First-principles data

| crystal | method | remark | minimum energy thermochemically required for the reaction at 0 K [eV] |
|---|---|---|---|
| gas-phase ion-pair formation e⁻ + ZnCl(OMe) → Zn(OMe)⁺ + Cl⁻ + e⁻ | CCSD(T)//ωB97X-D3(BJ) | not checked against measurements | 9.34 |